Simulation summary

PET-OMat-S (machine-learned potential) predicts that tetragonal Y4Pt3Pd (P4/mmm, no. 123) has a formation energy of -1.14 eV per atom.